transition-state theory on r2SCAN+rVV10 run on Cl-terminated monoclinic HfO2(-111) (2.3 terminal and 6.9 bridging Cl nm⁻²), reaction Cl* + MoO2Cl2 → MoO2Cl3* (bound by one of its O in the place of that Cl), 1.31 nm² cell, gas at 10 Pa (remark: this method missed its lab check on sticking probabilities; includes the strain of a crowded layer; the product can fall back, so it assumes a further step that takes 1 s) finished: base-10 logarithm of the per-site net rate in s⁻¹ at 150 °C, assuming no competing reactions = -9.0, base-10 logarithm of the per-site net rate in s⁻¹ at 250 °C, assuming no competing reactions = -9.9, base-10 logarithm of the per-site net rate in s⁻¹ at 350 °C, assuming no competing reactions = -10.4, base-10 logarithm of the per-site net rate in s⁻¹ at 450 °C, assuming no competing reactions = -10.8